Simulation summary

PET-OMat-S (machine-learned potential) run on Au3Zn8 (space group No. 12) finished: elastic Debye temperature θD = 169.7 K